DFT results

Formula; Space group; Functional; Result
CaCdZn2Te4; R3m; DSH; calculated band gap 2.1 eV
NbCo; P2/m; LDA; cell volume per atom 13 Å³/atom